Calculated properties

Compound, Space group, Method, Debye temperature from elastic wave velocities [K]
Mg₆InBi₅, No. 2, GGA-PBEsol, 153.8
Ti₅Pt, No. 10, GGA-PBEsol, 300.6
CsRbAu₂S₄, No. 83, HSE, 162.2
HfMnIrRh, No. 216, GGA-PBEsol, 294.2
Ba₆Au₃Sb₂As, No. 71, HSE, 172.7
BaSrAu₂Sn₂, No. 44, PET-MAD-S 1.6 (machine-learned potential), 180.0
Y₆AuSe₅, No. 12, GGA-PBEsol, 291.9
BeCdSn₄Zn₂Te₈, No. 2, PET-OMAD-S (machine-learned potential), 188.8
Ba₃Au₃Ag₂, No. 63, GGA-PBEsol, 155.3
Y₂Ga₄ScAlN₈, No. 38, PET-OMAD-S (machine-learned potential), 475.3
Ti₄VAl, No. 38, PET-MAD-S 1.6 (machine-learned potential), 362.0
In₂PSb, No. 122, r²SCAN, 245.9
Mg₄SnTeSe₄, No. 8, PET-OMat-S (machine-learned potential), 157.8
Sr₂ScAgTe₄, No. 10, GGA-PBEsol, 202.1
CaLa3Pt2, Pmc21, GGA-PBEsol, 153.2
Ti₅Ru₆Sb, No. 71, GGA-PBEsol, 488.9